Relaxed structures from a DFT study of the etch step (*O)3Si(OSi(CH3)3) + HF(g) + H2O(g) → (*O)3SiF + H2O(g) + Si(CH3)3(OH)(g) (HF replacing OSi(CH3)3, with H2O as the proton's relay) on amorphous SiO2 with 2.1 OSiMe3 and 2.1 OH per nm²

They can include metastable forms, forms that only their symmetry keeps from distorting, and reference structures, such as a clean host or a free molecule. Many lattices were held, and may come from another functional. Learned potentials proposed many of the starting structures, and made any amorphous part.

A slab (9 C, 1 F, 39 H, 61 O and 32 Si atoms), relaxed in r2SCAN+rVV10 with the first 34 atoms held:
142
Lattice="12.0481 0 0 -0.1842 12.0409 0 0 0 30" pbc="T T F"
H 6.495 8.504 6
H 1.397 2.37 6.221
H 5.891 4.253 6.189
H 11.44 11.547 6.235
O 0.269 11.591 6.618
O 0.771 2.226 6.933
O 8.161 3.645 7.092
H 10.633 4.226 7.212
Si 6.606 3.958 7.436
Si 6.571 8.685 7.449
Si 0.771 0.764 7.654
O 7.192 10.182 7.744
H 2.94 4.14 7.884
Si 9.444 3.98 8.027
O 5.941 2.668 8.148
O 7.549 7.546 8.092
O 5.076 8.57 8.086
O 2.237 0.405 8.21
O 6.488 5.182 8.481
O 9.145 0.083 8.704
O 11.695 0.874 8.784
O 9.067 5.368 8.81
O 3.884 10.753 8.875
O 9.703 2.679 8.951
Si 7.654 6.183 8.968
Si 7.948 10.878 9.001
Si 3.326 0.06 9.346
Si 10.2 1.178 9.301
Si 4.285 9.267 9.312
O 8.806 9.659 9.647
O 2.968 8.441 9.835
O 6.863 11.426 10.101
O 5.329 9.28 10.562
O 2.308 11.819 10.685
Si 3.005 4.293 9.333
O 2.998 5.891 9.462
O 4.475 1.162 9.661
Si 5.363 2.517 9.668
O 4.379 3.747 9.99
O 1.797 3.593 10.162
O 7.321 6.439 10.53
Si 2.849 7.02 10.576
O 6.538 2.623 10.799
O 10.347 1.097 10.908
Si 9.203 9.475 11.21
O 1.411 6.796 11.297
O 10.686 10.022 11.456
O 11.747 3.257 11.605
O 4.143 7.021 11.571
Si 1.319 3.314 11.692
O 9.012 7.966 11.724
Si 7.102 11.483 11.7
O 9.05 3.167 11.797
Si 10.462 2.347 11.947
Si 4.968 8.394 11.909
Si 7.609 2.434 12.005
Si 7.667 7.08 11.967
Si 2.021 0.297 12.14
O 7.946 0.855 12.062
O 8.179 10.358 12.106
O 1.997 1.926 12.22
O 0.327 11.838 12.367
O 6.413 7.99 12.503
O 1.731 4.583 12.646
O 5.845 11.288 12.696
Si 1.191 6.119 12.764
O 3.962 9.246 12.843
Si 11.429 10.606 12.766
O 7.962 6.007 13.123
O 0.27 9.359 13.282
O 2.771 11.625 13.262
O 10.709 1.808 13.448
O 11.731 6.114 13.374
O 7.101 2.768 13.511
O 1.958 7.189 13.734
O 10.332 11.217 13.822
Si 3.366 10.273 13.944
Si 1.158 8.491 14.33
H 7.944 10.245 14.291
Si 5.94 11.235 14.344
Si 10.263 0.659 14.49
Si 8.308 6.263 14.707
O 8.719 0.981 14.847
Si 7.335 1.832 14.838
O 9.721 7.081 14.767
O 7.132 10.237 14.816
O 6.19 0.701 14.893
Si 11.247 6.592 14.873
O 2.273 9.517 14.873
O 4.568 10.654 14.937
H 7.003 8.041 15.219
H 4.19 3.256 15.296
O 7.146 7.112 15.445
O 0.091 7.881 15.377
H 0.233 2.237 15.539
O 0.9 2.945 15.492
H 0.394 3.779 15.513
H 5.024 4.818 15.456
O 8.611 4.89 15.466
H 7.967 4.199 15.706
O 11.144 0.752 15.841
O 11.518 5.402 15.926
C 4.599 3.976 16.012
H 10.206 9.651 16.046
O 7.185 2.771 16.135
H 3.761 4.351 16.607
H 1.119 10.742 16.596
H 8.845 10.669 16.55
H 1.691 2.702 16.77
C 9.847 10.326 16.827
Si 5.868 3.204 17.123
Si 10.98 11.756 17.188
H 4.845 0.962 17.263
C 0.693 11.264 17.456
F 2.129 2.481 17.612
H 9.706 3.678 17.606
Si 11.411 5.445 17.612
H 1.494 0.106 17.658
H 9.355 6.865 17.67
H 9.728 9.735 17.74
H 11.337 3.008 17.776
H 6.945 5.332 17.784
H 1.564 6.542 17.829
H 10.829 7.827 17.873
C 5.273 1.672 17.975
C 10.677 3.82 18.087
H 1.706 4.784 18.057
C 10.348 6.88 18.128
C 6.589 4.439 18.307
C 1.086 5.66 18.266
H 0.771 10.595 18.319
H 9.57 1.124 18.486
H 6.087 1.175 18.512
C 10.494 0.577 18.692
H 4.486 1.924 18.691
H 7.428 4.01 18.863
H 5.836 4.758 19.034
H 11.209 1.269 19.138
H 10.543 3.735 19.17
H 10.213 6.858 19.215
H 1.067 5.795 19.353
H 10.083 11.85 19.439

A slab (9 C, 1 F, 39 H, 61 O and 32 Si atoms), relaxed in r2SCAN+rVV10 with the first 34 atoms held:
142
Lattice="12.0481 0 0 -0.1842 12.0409 0 0 0 30" pbc="T T F"
H 6.495 8.504 6
H 1.397 2.37 6.221
H 5.891 4.253 6.189
H 11.44 11.547 6.235
O 0.269 11.591 6.618
O 0.771 2.226 6.933
O 8.161 3.645 7.092
H 10.633 4.226 7.212
Si 6.606 3.958 7.436
Si 6.571 8.685 7.449
Si 0.771 0.764 7.654
O 7.192 10.182 7.744
H 2.94 4.14 7.884
Si 9.444 3.98 8.027
O 5.941 2.668 8.148
O 7.549 7.546 8.092
O 5.076 8.57 8.086
O 2.237 0.405 8.21
O 6.488 5.182 8.481
O 9.145 0.083 8.704
O 11.695 0.874 8.784
O 9.067 5.368 8.81
O 3.884 10.753 8.875
O 9.703 2.679 8.951
Si 7.654 6.183 8.968
Si 7.948 10.878 9.001
Si 3.326 0.06 9.346
Si 10.2 1.178 9.301
Si 4.285 9.267 9.312
O 8.806 9.659 9.647
O 2.968 8.441 9.835
O 6.863 11.426 10.101
O 5.329 9.28 10.562
O 2.308 11.819 10.685
Si 2.989 4.28 9.335
O 2.939 5.873 9.494
O 4.474 1.163 9.66
Si 5.359 2.52 9.666
O 4.374 3.751 9.988
O 1.788 3.529 10.134
O 7.328 6.441 10.529
Si 2.829 7.028 10.587
O 6.54 2.623 10.792
O 10.355 1.099 10.909
Si 9.214 9.479 11.208
O 1.387 6.86 11.321
O 10.696 10.031 11.461
O 11.757 3.262 11.637
O 4.139 7.018 11.563
Si 1.336 3.309 11.684
O 9.024 7.97 11.721
Si 7.104 11.476 11.7
O 9.051 3.162 11.798
Si 10.465 2.349 11.944
Si 4.969 8.387 11.908
Si 7.606 2.431 12
Si 7.68 7.083 11.963
O 7.943 0.851 12.066
O 8.188 10.358 12.102
Si 2.034 0.289 12.151
O 2.002 1.921 12.229
O 0.341 11.828 12.403
O 6.416 7.976 12.503
O 1.798 4.621 12.551
O 5.853 11.258 12.697
Si 1.211 6.125 12.769
Si 11.424 10.604 12.786
O 3.968 9.224 12.858
O 8 6.006 13.108
O 2.805 11.606 13.241
O 0.239 9.345 13.317
O 11.775 6.052 13.44
O 10.705 1.798 13.45
O 7.09 2.77 13.499
O 1.97 7.194 13.749
O 10.304 11.214 13.825
Si 3.378 10.267 13.952
Si 1.161 8.491 14.348
H 7.973 10.249 14.299
Si 5.955 11.215 14.345
Si 10.25 0.651 14.509
H 12.006 2.686 14.471
H 4.287 3.154 14.715
Si 8.344 6.191 14.699
Si 7.31 1.841 14.833
O 0.733 3.174 14.786
O 9.753 7.011 14.821
O 7.166 10.245 14.831
O 6.191 0.688 14.869
O 8.717 1.027 14.878
H 5.053 4.752 14.895
Si 11.288 6.555 14.933
O 2.269 9.528 14.881
O 4.589 10.624 14.944
H 7.003 7.928 15.244
H 1.771 2.182 15.332
H 0.37 3.922 15.293
C 4.546 3.941 15.429
O 8.64 4.777 15.381
O 0.117 7.859 15.41
O 7.169 7.002 15.463
F 2.415 1.517 15.612
H 7.966 4.161 15.725
O 11.153 0.748 15.825
H 3.601 4.337 15.817
O 11.569 5.384 16.011
O 7.071 2.781 16.124
H 10.389 9.7 16.325
Si 5.597 3.286 16.815
H 8.957 10.639 16.781
H 1.176 10.847 16.818
H 4.564 1.049 16.979
C 9.986 10.396 17.067
Si 11.041 11.922 17.258
H 6.511 5.489 17.493
H 1.574 0.351 17.625
H 0.82 3.107 17.584
C 0.763 11.497 17.594
C 4.834 1.838 17.683
H 9.667 3.707 17.705
H 1.903 4.491 17.739
Si 11.599 5.252 17.689
C 6.072 4.629 18.006
H 9.935 9.863 18.023
C 0.944 4.079 18.07
H 9.173 5.349 18.113
H 0.844 7.332 18.127
H 11.157 7.649 18.129
H 3.911 2.152 18.182
C 9.958 4.603 18.26
H 9.494 1.259 18.377
H 5.508 1.428 18.442
C 11.922 6.928 18.428
H 5.186 4.983 18.543
C 10.524 0.961 18.601
H 0.849 10.975 18.553
H 11.115 1.87 18.739
H 6.789 4.265 18.75
H 1.015 3.907 19.149
H 9.993 4.35 19.325
H 11.906 6.86 19.521
H 10.514 0.423 19.554

A slab (9 C, 1 F, 39 H, 61 O and 32 Si atoms), relaxed in r2SCAN+rVV10 with the first 34 atoms held:
142
Lattice="12.0481 0 0 -0.1842 12.0409 0 0 0 30" pbc="T T F"
H 6.495 8.504 6
H 1.397 2.37 6.221
H 5.891 4.253 6.189
H 11.44 11.547 6.235
O 0.269 11.591 6.618
O 0.771 2.226 6.933
O 8.161 3.645 7.092
H 10.633 4.226 7.212
Si 6.606 3.958 7.436
Si 6.571 8.685 7.449
Si 0.771 0.764 7.654
O 7.192 10.182 7.744
H 2.94 4.14 7.884
Si 9.444 3.98 8.027
O 5.941 2.668 8.148
O 7.549 7.546 8.092
O 5.076 8.57 8.086
O 2.237 0.405 8.21
O 6.488 5.182 8.481
O 9.145 0.083 8.704
O 11.695 0.874 8.784
O 9.067 5.368 8.81
O 3.884 10.753 8.875
O 9.703 2.679 8.951
Si 7.654 6.183 8.968
Si 7.948 10.878 9.001
Si 3.326 0.06 9.346
Si 10.2 1.178 9.301
Si 4.285 9.267 9.312
O 8.806 9.659 9.647
O 2.968 8.441 9.835
O 6.863 11.426 10.101
O 5.329 9.28 10.562
O 2.308 11.819 10.685
Si 3.016 4.297 9.331
O 3.023 5.893 9.453
O 4.474 1.161 9.66
Si 5.364 2.513 9.665
O 4.385 3.744 9.993
O 1.807 3.603 10.162
O 7.319 6.437 10.53
Si 2.855 7.018 10.57
O 6.54 2.609 10.794
O 10.337 1.089 10.908
Si 9.204 9.471 11.211
O 1.412 6.784 11.271
O 10.682 10.025 11.473
O 11.74 3.253 11.566
O 4.142 7.022 11.574
Si 1.307 3.32 11.682
O 9.013 7.962 11.72
Si 7.102 11.475 11.7
O 9.046 3.163 11.783
Si 10.459 2.347 11.937
Si 4.967 8.394 11.91
Si 7.61 2.428 11.999
Si 7.668 7.078 11.967
Si 2.011 0.296 12.139
O 7.938 0.846 12.086
O 8.175 10.349 12.105
O 1.986 1.931 12.224
O 0.317 11.842 12.369
O 6.413 7.988 12.504
O 1.692 4.585 12.654
Si 1.161 6.133 12.744
O 5.842 11.263 12.69
O 3.962 9.245 12.847
Si 11.403 10.626 12.789
O 7.963 6.007 13.125
O 11.694 6.178 13.318
O 0.237 9.387 13.332
O 2.76 11.624 13.266
O 10.718 1.83 13.438
O 7.099 2.781 13.498
O 1.941 7.199 13.712
O 10.295 11.256 13.823
Si 3.359 10.269 13.946
Si 1.139 8.488 14.342
H 7.965 10.249 14.317
Si 5.949 11.22 14.335
Si 10.282 0.706 14.511
H 4.256 3.301 14.512
H 5.248 4.764 14.601
Si 8.301 6.255 14.714
Si 7.328 1.857 14.832
O 9.712 7.065 14.796
O 7.143 10.235 14.828
O 6.218 0.691 14.863
O 8.748 1.081 14.915
Si 11.241 6.568 14.861
O 2.269 9.509 14.879
O 4.566 10.663 14.934
C 4.613 4.089 15.183
H 6.995 8.037 15.205
O 7.126 7.107 15.434
O 0.094 7.845 15.389
H 3.742 4.667 15.508
O 8.573 4.872 15.465
O 11.189 0.746 15.826
H 7.912 4.222 15.752
O 11.521 5.325 15.81
O 7.02 2.805 16.109
H 10.511 9.693 16.206
H 0.463 2.604 16.484
Si 5.532 3.406 16.648
H 1.876 3.656 16.612
H 4.55 1.128 16.757
H 9.073 10.531 16.814
H 1.281 10.874 16.763
C 10.13 10.321 17.017
C 0.95 3.354 17.113
Si 11.109 11.889 17.236
C 4.594 1.993 17.425
Si 11.904 4.837 17.351
H 6.414 5.584 17.413
H 1.626 0.431 17.501
C 0.865 11.543 17.52
H 3.553 2.289 17.603
H 9.757 3.68 17.732
H 1.714 6.45 17.656
C 5.934 4.722 17.887
H 10.169 9.723 17.934
H 1.198 2.891 18.072
C 10.321 4.463 18.244
C 0.802 6.194 18.205
H 9.687 5.355 18.275
H 0.21 7.109 18.303
H 9.55 1.164 18.391
H 5.054 1.658 18.362
H 5.019 5.08 18.371
H 1.018 11.074 18.497
C 10.573 0.85 18.623
H 6.601 4.345 18.668
H 11.16 1.745 18.844
H 1.089 5.868 19.21
H 10.521 4.14 19.269
H 10.536 0.251 19.538
H 3.546 2.818 19.459
O 3.228 3.245 20.266
H 1.614 3.279 20.411
F 0.664 3.29 20.478
H 3.661 2.78 20.989

A slab (6 C, 1 F, 27 H, 59 O and 31 Si atoms), relaxed in r2SCAN+rVV10 with the first 34 atoms held:
124
Lattice="12.0481 0 0 -0.1842 12.0409 0 0 0 30" pbc="T T F"
H 6.495 8.504 6
H 1.397 2.37 6.221
H 5.891 4.253 6.189
H 11.44 11.547 6.235
O 0.269 11.591 6.618
O 0.771 2.226 6.933
O 8.161 3.645 7.092
H 10.633 4.226 7.212
Si 6.606 3.958 7.436
Si 6.571 8.685 7.449
Si 0.771 0.764 7.654
O 7.192 10.182 7.744
H 2.94 4.14 7.884
Si 9.444 3.98 8.027
O 5.941 2.668 8.148
O 7.549 7.546 8.092
O 5.076 8.57 8.086
O 2.237 0.405 8.21
O 6.488 5.182 8.481
O 9.145 0.083 8.704
O 11.695 0.874 8.784
O 9.067 5.368 8.81
O 3.884 10.753 8.875
O 9.703 2.679 8.951
Si 7.654 6.183 8.968
Si 7.948 10.878 9.001
Si 3.326 0.06 9.346
Si 10.2 1.178 9.301
Si 4.285 9.267 9.312
O 8.806 9.659 9.647
O 2.968 8.441 9.835
O 6.863 11.426 10.101
O 5.329 9.28 10.562
O 2.308 11.819 10.685
Si 3.018 4.297 9.33
O 3.013 5.893 9.455
O 4.471 1.164 9.659
Si 5.364 2.515 9.667
O 4.388 3.75 9.99
O 1.812 3.594 10.156
O 7.32 6.433 10.531
Si 2.851 7.019 10.571
O 6.53 2.607 10.805
O 10.34 1.093 10.904
Si 9.202 9.473 11.214
O 1.406 6.787 11.275
O 11.733 3.274 11.539
O 10.679 10.021 11.497
O 4.138 7.023 11.575
Si 1.302 3.316 11.672
O 9.012 7.961 11.718
Si 7.104 11.48 11.702
O 9.035 3.176 11.758
Si 10.451 2.368 11.911
Si 4.966 8.395 11.91
Si 7.608 2.431 12.004
Si 7.668 7.078 11.968
Si 2.011 0.289 12.142
O 7.944 0.851 12.081
O 8.176 10.352 12.105
O 1.965 1.924 12.22
O 0.327 11.814 12.383
O 6.411 7.987 12.5
O 1.695 4.58 12.645
Si 1.171 6.126 12.745
O 5.849 11.271 12.7
Si 11.398 10.617 12.817
O 3.963 9.245 12.85
O 7.966 6.014 13.132
O 11.705 6.144 13.343
O 2.77 11.625 13.267
O 10.711 1.854 13.405
O 0.202 9.361 13.379
O 7.121 2.779 13.512
O 1.942 7.199 13.709
O 10.312 11.272 13.857
Si 3.367 10.272 13.951
Si 5.962 11.223 14.347
Si 1.147 8.478 14.363
H 7.997 10.29 14.376
Si 10.317 0.745 14.504
Si 8.278 6.276 14.726
Si 7.359 1.857 14.849
O 9.705 7.077 14.802
O 7.15 10.227 14.837
O 6.248 0.689 14.882
O 8.782 1.08 14.926
Si 11.223 6.584 14.85
O 2.271 9.511 14.882
O 4.576 10.662 14.937
H 4.606 4.263 14.978
H 4.109 2.564 15.058
H 7.006 8.091 15.191
O 7.117 7.158 15.421
O 0.123 7.792 15.419
O 8.549 4.907 15.496
C 4.314 3.456 15.659
O 11.29 0.874 15.758
H 7.893 4.245 15.775
F 11.437 5.354 15.807
O 7.075 2.798 16.129
H 3.375 3.755 16.136
H 10.957 9.898 16.552
H 1.607 11.403 16.659
Si 5.627 3.141 16.939
H 9.487 10.677 17.147
Si 11.588 0.204 17.249
H 1.863 1.033 17.235
H 6.203 5.523 17.31
C 10.567 10.583 17.31
C 1.387 0.061 17.398
H 4.991 0.794 17.391
C 5.986 4.657 17.942
C 5.21 1.676 18
H 10.708 10.103 18.283
H 9.806 1.487 18.374
H 1.502 11.743 18.387
C 10.883 1.357 18.524
H 11.347 2.346 18.459
H 4.328 1.882 18.615
H 6.842 4.5 18.605
H 5.123 4.912 18.566
H 6.035 1.429 18.675
H 11.038 0.976 19.537

A slab (6 C, 1 F, 27 H, 59 O and 31 Si atoms), relaxed in r2SCAN+rVV10 with the first 34 atoms held:
124
Lattice="12.0481 0 0 -0.1842 12.0409 0 0 0 30" pbc="T T F"
H 6.495 8.504 6
H 1.397 2.37 6.221
H 5.891 4.253 6.189
H 11.44 11.547 6.235
O 0.269 11.591 6.618
O 0.771 2.226 6.933
O 8.161 3.645 7.092
H 10.633 4.226 7.212
Si 6.606 3.958 7.436
Si 6.571 8.685 7.449
Si 0.771 0.764 7.654
O 7.192 10.182 7.744
H 2.94 4.14 7.884
Si 9.444 3.98 8.027
O 5.941 2.668 8.148
O 7.549 7.546 8.092
O 5.076 8.57 8.086
O 2.237 0.405 8.21
O 6.488 5.182 8.481
O 9.145 0.083 8.704
O 11.695 0.874 8.784
O 9.067 5.368 8.81
O 3.884 10.753 8.875
O 9.703 2.679 8.951
Si 7.654 6.183 8.968
Si 7.948 10.878 9.001
Si 3.326 0.06 9.346
Si 10.2 1.178 9.301
Si 4.285 9.267 9.312
O 8.806 9.659 9.647
O 2.968 8.441 9.835
O 6.863 11.426 10.101
O 5.329 9.28 10.562
O 2.308 11.819 10.685
Si 3.016 4.296 9.33
O 3.009 5.893 9.458
O 4.471 1.164 9.66
Si 5.364 2.515 9.668
O 4.387 3.75 9.99
O 1.81 3.593 10.157
O 7.32 6.434 10.531
Si 2.851 7.02 10.573
O 6.531 2.611 10.806
O 10.339 1.092 10.904
Si 9.203 9.472 11.212
O 1.407 6.79 11.281
O 11.733 3.271 11.545
O 10.684 10.014 11.484
O 4.139 7.024 11.575
Si 1.302 3.316 11.674
O 9.011 7.961 11.719
Si 7.104 11.479 11.702
O 9.038 3.174 11.767
Si 10.453 2.363 11.917
Si 4.966 8.397 11.911
Si 7.608 2.432 12.007
Si 7.666 7.078 11.968
Si 2.012 0.289 12.142
O 7.941 0.852 12.08
O 8.179 10.354 12.104
O 1.966 1.924 12.221
O 0.328 11.812 12.378
O 6.411 7.99 12.502
O 1.694 4.58 12.647
O 5.849 11.269 12.7
Si 1.171 6.126 12.75
O 3.96 9.245 12.85
Si 11.405 10.608 12.803
O 7.962 6.014 13.132
O 11.705 6.146 13.346
O 2.77 11.626 13.267
O 10.717 1.841 13.409
O 0.214 9.354 13.36
O 7.119 2.777 13.517
O 1.944 7.195 13.719
O 10.312 11.254 13.84
Si 3.364 10.272 13.952
Si 5.958 11.226 14.347
Si 1.148 8.479 14.361
H 7.992 10.291 14.369
Si 10.312 0.721 14.493
Si 8.277 6.273 14.724
Si 7.359 1.847 14.847
O 9.7 7.082 14.799
O 7.148 10.235 14.838
O 6.233 0.694 14.883
O 8.772 1.051 14.902
Si 11.22 6.593 14.851
O 2.267 9.515 14.884
O 4.574 10.658 14.937
H 4.176 2.821 15.086
H 4.698 4.51 15.217
H 6.998 8.078 15.201
O 7.112 7.145 15.426
O 0.115 7.807 15.416
O 8.562 4.905 15.491
O 11.265 0.828 15.767
C 4.397 3.628 15.792
H 7.918 4.228 15.761
F 11.436 5.368 15.814
O 7.118 2.78 16.14
H 3.464 3.876 16.311
H 10.741 9.877 16.576
H 9.209 10.682 16.949
Si 5.711 3.142 17.013
H 1.371 11.35 17.062
Si 11.305 0.185 17.302
H 4.91 0.822 17.316
C 10.254 10.578 17.262
H 6.496 5.431 17.536
C 1.054 0.011 17.737
H 1.564 0.975 17.654
C 5.226 1.632 17.978
H 9.382 1.507 18.101
C 6.181 4.556 18.114
H 10.25 10.113 18.253
C 10.422 1.379 18.42
H 10.897 2.363 18.393
H 6.056 1.267 18.591
H 4.392 1.858 18.65
H 5.329 4.856 18.732
H 7 4.281 18.785
H 1.006 11.686 18.759
H 10.415 1.033 19.458

A slab (6 C, 1 F, 27 H, 59 O and 31 Si atoms), relaxed in r2SCAN+rVV10 with the first 34 atoms held:
124
Lattice="12.0481 0 0 -0.1842 12.0409 0 0 0 30" pbc="T T F"
H 6.495 8.504 6
H 1.397 2.37 6.221
H 5.891 4.253 6.189
H 11.44 11.547 6.235
O 0.269 11.591 6.618
O 0.771 2.226 6.933
O 8.161 3.645 7.092
H 10.633 4.226 7.212
Si 6.606 3.958 7.436
Si 6.571 8.685 7.449
Si 0.771 0.764 7.654
O 7.192 10.182 7.744
H 2.94 4.14 7.884
Si 9.444 3.98 8.027
O 5.941 2.668 8.148
O 7.549 7.546 8.092
O 5.076 8.57 8.086
O 2.237 0.405 8.21
O 6.488 5.182 8.481
O 9.145 0.083 8.704
O 11.695 0.874 8.784
O 9.067 5.368 8.81
O 3.884 10.753 8.875
O 9.703 2.679 8.951
Si 7.654 6.183 8.968
Si 7.948 10.878 9.001
Si 3.326 0.06 9.346
Si 10.2 1.178 9.301
Si 4.285 9.267 9.312
O 8.806 9.659 9.647
O 2.968 8.441 9.835
O 6.863 11.426 10.101
O 5.329 9.28 10.562
O 2.308 11.819 10.685
Si 3.017 4.297 9.329
O 3.013 5.893 9.456
O 4.471 1.164 9.659
Si 5.364 2.515 9.667
O 4.388 3.75 9.99
O 1.81 3.594 10.155
O 7.319 6.435 10.531
Si 2.851 7.019 10.572
O 6.53 2.608 10.804
O 10.339 1.093 10.904
Si 9.201 9.473 11.214
O 1.406 6.787 11.276
O 11.733 3.273 11.541
O 10.679 10.021 11.495
O 4.138 7.024 11.575
Si 1.301 3.316 11.672
O 9.012 7.962 11.718
Si 7.104 11.48 11.702
O 9.035 3.176 11.76
Si 10.451 2.368 11.912
Si 4.966 8.396 11.911
Si 7.607 2.432 12.005
Si 7.667 7.078 11.967
Si 2.01 0.289 12.142
O 7.943 0.851 12.081
O 8.175 10.353 12.105
O 1.965 1.924 12.219
O 0.326 11.815 12.382
O 6.411 7.987 12.502
O 1.695 4.58 12.645
Si 1.171 6.126 12.746
O 5.849 11.271 12.701
O 3.962 9.246 12.85
Si 11.398 10.618 12.815
O 7.967 6.012 13.128
O 11.705 6.144 13.344
O 2.768 11.625 13.267
O 10.709 1.852 13.406
O 0.203 9.362 13.376
O 7.118 2.779 13.512
O 1.942 7.2 13.71
O 10.31 11.27 13.854
Si 3.366 10.272 13.951
Si 5.96 11.225 14.348
Si 1.146 8.48 14.362
H 7.994 10.291 14.375
Si 10.313 0.742 14.503
Si 8.283 6.264 14.721
Si 7.355 1.857 14.85
O 9.704 7.074 14.801
O 7.148 10.231 14.839
O 6.241 0.692 14.883
O 8.777 1.078 14.924
Si 11.224 6.586 14.851
O 2.27 9.512 14.883
O 4.574 10.662 14.938
H 4.164 2.724 14.961
H 4.678 4.42 14.985
H 6.999 8.065 15.201
O 7.116 7.132 15.426
O 0.121 7.797 15.418
O 8.565 4.89 15.479
C 4.358 3.582 15.613
O 11.282 0.868 15.76
H 7.912 4.232 15.773
F 11.44 5.358 15.811
O 7.076 2.797 16.132
H 3.406 3.863 16.077
H 10.918 9.9 16.561
H 1.57 11.389 16.721
Si 5.625 3.187 16.917
H 9.439 10.682 17.133
Si 11.544 0.204 17.262
H 4.853 0.87 17.323
H 1.819 1.025 17.281
H 6.302 5.532 17.342
C 10.516 10.586 17.313
C 1.338 0.056 17.445
C 5.116 1.728 17.946
C 6.025 4.669 17.955
H 9.743 1.499 18.345
H 10.642 10.107 18.289
H 11.283 2.356 18.448
H 1.435 11.749 18.444
C 10.817 1.369 18.514
H 5.918 1.424 18.626
H 4.242 1.978 18.556
H 6.852 4.461 18.64
H 5.157 4.956 18.557
H 10.953 0.997 19.534

A slab (6 C, 1 F, 27 H, 59 O and 31 Si atoms), relaxed in r2SCAN+rVV10 with the first 34 atoms held:
124
Lattice="12.0481 0 0 -0.1842 12.0409 0 0 0 30" pbc="T T F"
H 6.495 8.504 6
H 1.397 2.37 6.221
H 5.891 4.253 6.189
H 11.44 11.547 6.235
O 0.269 11.591 6.618
O 0.771 2.226 6.933
O 8.161 3.645 7.092
H 10.633 4.226 7.212
Si 6.606 3.958 7.436
Si 6.571 8.685 7.449
Si 0.771 0.764 7.654
O 7.192 10.182 7.744
H 2.94 4.14 7.884
Si 9.444 3.98 8.027
O 5.941 2.668 8.148
O 7.549 7.546 8.092
O 5.076 8.57 8.086
O 2.237 0.405 8.21
O 6.488 5.182 8.481
O 9.145 0.083 8.704
O 11.695 0.874 8.784
O 9.067 5.368 8.81
O 3.884 10.753 8.875
O 9.703 2.679 8.951
Si 7.654 6.183 8.968
Si 7.948 10.878 9.001
Si 3.326 0.06 9.346
Si 10.2 1.178 9.301
Si 4.285 9.267 9.312
O 8.806 9.659 9.647
O 2.968 8.441 9.835
O 6.863 11.426 10.101
O 5.329 9.28 10.562
O 2.308 11.819 10.685
Si 3.014 4.297 9.33
O 3.006 5.893 9.461
O 4.471 1.164 9.66
Si 5.363 2.516 9.668
O 4.386 3.751 9.99
O 1.808 3.593 10.155
O 7.317 6.436 10.53
Si 2.85 7.021 10.575
O 6.527 2.613 10.809
O 10.338 1.092 10.903
Si 9.202 9.473 11.213
O 1.408 6.793 11.287
O 11.732 3.274 11.543
O 10.682 10.016 11.491
O 4.138 7.025 11.577
Si 1.3 3.316 11.673
O 9.01 7.962 11.72
Si 7.104 11.48 11.702
O 9.035 3.176 11.763
Si 10.451 2.366 11.912
Si 4.966 8.397 11.912
Si 7.607 2.433 12.007
Si 7.666 7.078 11.967
Si 2.012 0.29 12.141
O 7.941 0.853 12.077
O 8.18 10.356 12.105
O 1.964 1.924 12.22
O 0.328 11.813 12.376
O 6.41 7.986 12.505
O 1.695 4.579 12.646
O 5.851 11.27 12.702
Si 1.173 6.126 12.754
Si 11.41 10.608 12.808
O 3.961 9.246 12.851
O 7.967 6.006 13.123
O 2.769 11.626 13.267
O 10.712 1.841 13.402
O 11.707 6.141 13.353
O 0.223 9.352 13.354
O 7.124 2.774 13.52
O 1.945 7.191 13.726
O 10.33 11.255 13.858
Si 3.364 10.273 13.952
Si 5.959 11.224 14.349
Si 1.15 8.48 14.364
H 7.989 10.283 14.376
Si 10.321 0.727 14.496
Si 8.291 6.239 14.716
Si 7.367 1.842 14.848
O 9.7 7.07 14.8
O 7.144 10.229 14.843
O 6.238 0.691 14.886
O 8.779 1.044 14.906
Si 11.223 6.593 14.856
O 2.27 9.514 14.886
O 4.573 10.662 14.938
H 4.164 2.885 15.163
H 6.968 8.003 15.212
H 4.764 4.55 15.258
O 7.112 7.075 15.441
O 0.112 7.812 15.417
O 8.603 4.861 15.455
O 11.285 0.861 15.757
H 7.959 4.199 15.76
F 11.445 5.372 15.826
C 4.434 3.691 15.853
O 7.133 2.773 16.143
H 3.525 3.989 16.384
Si 5.755 3.159 17.048
H 11.161 10.199 17.23
H 4.96 0.835 17.337
H 9.499 10.792 17.327
H 1.669 0.174 17.448
Si 11.29 0.631 17.403
H 6.584 5.43 17.571
H 1.338 1.892 17.712
C 10.513 10.935 17.716
H 9.12 1.737 17.822
H 10.443 2.903 17.876
C 0.999 0.879 17.95
C 5.258 1.648 18.006
C 6.292 4.549 18.15
C 10.149 1.888 18.161
H 6.077 1.289 18.636
H 4.408 1.87 18.659
H 7.143 4.251 18.769
H 5.479 4.847 18.819
H 10.489 10.701 18.784
H 1.108 0.732 19.029
H 10.155 1.828 19.254
